Ge(111), with one H on each top Ge atom, surface Ge atom (bonded to 3 Ge, and to Hf of the adsorbate; 0.3 Å above the adsorbate-free surface's top heavy atom) beside the adsorbed product of the step Ge-H* + Hf(NMe2)4 → Ge-Hf(NMe2)3* + HNMe2, coverage 0.80 per nm²
functional: r2SCAN ΔSCF on r2SCAN+rVV10 geometries
remark: its lab check passed, but had no case like this; a 3p hole stands in for the 3d one; the product may have lower forms
core-level Ge 3d5/2 binding energy (from the vacuum level of the adsorbate-free surface, calibrated to one measured line): 33.42 eV
core-level Ge 3d5/2 binding-energy shift (relative to the substrate's own line): -0.34 eV
initial-state part of the Ge 3d5/2 shift (relative to the substrate's own line): -0.38 eV
final-state (screening) part of the Ge 3d5/2 shift (relative to the substrate's own line): 0.04 eV

bare Si0.5Ge0.5(100) in the p(2×2) buckled-dimer reconstruction, surface Ge atom (bonded to 3 Si, and to Si of the adsorbate; 0.5 Å below the adsorbate-free surface's top heavy atom) beside reacted SiCl4 (split into Cl3Si (on Ge) and Cl (on Si)), areal coverage of 0.82 per square nanometer
functional: PBEsol ΔSCF on r2SCAN+rVV10 geometries
remark: its lab check passed, but had no case like this; one random arrangement of the alloy; a 3p hole stands in for the 3d one; other products may be lower
core-level Ge 3d5/2 binding energy (from the vacuum level of the adsorbate-free surface, calibrated to one measured line): 34.11 eV
core-level Ge 3d5/2 binding-energy shift (relative to the substrate's own line): 0.19 eV